Computed values

Crystal	Symmetry	System	Theory	Remark	Result
CuAgZnSiSe2Te2	C2, monoclinic	-	PET-OMAD-S (machine-learned potential)	-	speed of sound (shear waves, polycrystal) 1.893 km/s; θD from the mean sound velocity 217.0 K
HfNi4Si2	P42/mnm, tetragonal	neutral Hf antisite on the Ni site (Hf_Ni), 28-atom supercell, elemental reference states	PBEsol	-	formation enthalpy 1.1 eV
Ag3TiF7	R3m, rhombohedral	substitutional Sb on the Ti site (Sb_Ti), substitution level 1/4	optB88-vdW	doubtful: it includes the strain energy of another functional's geometry	substitution energy E_sub 7.7 eV
Zr2CoS4	Cm	(010) surface, 3.6 Å film	HSE06	-	CBM depth below vacuum 4.2 eV
NpIr2Si2	Cmme, orthorhombic	neutral Si vacancy (V_Si) (4-fold site), calculated in a cell of 30 atoms	HSE06	not the ground state	density of electronic states g(E) within roughly 0.4 eV on either side of the Fermi level 0.368 states/eV per atom; degree of spin polarisation around EF 5.74 %; total spin magnetic moment of the cell 22.87 μ_B; maximum spin magnetic moment on a single atom 3.609 μ_B
NiSe2O5	C2/c, monoclinic	-	HSE06	-	theoretical max. energy gap near EF 4.607 eV; theoretical energy separation between the highest filled and lowest empty states 4.607 eV; maximum spin magnetic moment on a single atom 1.774 μ_B
Ni8Zn5HgGe2	Cmmm, orthorhombic	-	PBEsol	-	average volume per atom 12 Å³/atom
NbRhAs2	Pnma, orthorhombic	substitutional Co on the Rh site (Co_Rh), substitution level 1/8	HSE06	-	density of electronic states g(E) within roughly 0.4 eV on either side of the Fermi level 0.362 states/eV per atom
BaSbP2	C2/m, monoclinic	-	HSE06	-	theoretical energy gap 0.0 eV
Yb2Sb4O8BrCl	I4/mmm, tetragonal	-	BEEF-vdW	doubtful: it includes the strain energy of another functional's geometry	energy relative to the composition-weighted average of YbSb2O4Br and YbSb2O4Cl in their P4/mmm forms -0.702 meV/atom
AcFePb2O6	R3	Ge substituting for Pb (site 2 of 2), 1 in 6	r2SCAN	-	a-axis lattice constant 5.586 Å; unit-cell edge length c 17.18 Å; mean distance between the dopant and its 6 nearest neighbours 2.688 Å; volumetric strain based on volume per atom 1.979 %
Zn8S5Te3	Cm, monoclinic	neutral Te antisite on the S site (Te_S) (site 2 of 5), calculated in a cell of 32 atoms	PBEsol	doubtful: it relaxed to a cell whose proportions differ from the given one's by over 8%	theoretical max. energy gap near EF 0.753 eV; theoretical energy separation between the highest filled and lowest empty states 0.753 eV